Calculations on an O atom (bonded to 3 Ga at 1.87 to 1.94 Å) in amorphous indium gallium oxide with an atomic In:Ga ratio of 1:5 (defect-free, quenched sample 3) with LAK on r2SCAN geometries (remark: such values missed their lab check; a learned potential made the glass) yield a NQCC C_Q for ¹⁷O of 6.29 MHz.

Calculations on an O atom (bonded to 1 In, 2 Ga and 1 Zn; to 2 Ga and 1 Zn without the defect; 3.25 Å from the defect) at an O vacancy (charge +2; the missing O was bonded to 2 In, 1 Ga and 1 Zn; nearest metals In at 2.3 Å, In at 2.6 Å, Zn at 2.7 Å, Ga at 2.7 Å and In at 3.4 Å) in amorphous In-Ga-Zn-O (In:Ga:Zn = 2:3:1) with r2SCAN (remark: such values missed their lab check; a learned potential made the glass) yield a NQCC C_Q for ¹⁷O of -2.76 MHz and an asymmetry parameter of the nuclear quadrupole interaction of 0.63.